Simulation summary

a 6-atom Co cluster on bare Si(100), with buckled dimers (p(2×2)), lowest form found, unreacted with the surface by r2SCAN+rVV10 (remark: this method missed its lab check; an atom lies within the surface; a larger cell may hold a lower, longer shape; rests on an intact structure that is metastable against reacting with the surface) -> energy gain per atom on clustering of isolated adatoms (positive if clustering is favourable) 0.38 eV, detachment energy of one atom to an isolated adatom 0.55 eV, binding energy per atom relative to free atoms (positive = bound) 4.24 eV, binding energy relative to separate adsorbed clusters of 4 and 2 atoms (positive if bound) 0.98 eV, binding energy relative to separate adsorbed clusters of 3 and 3 atoms (positive if bound) 2.02 eV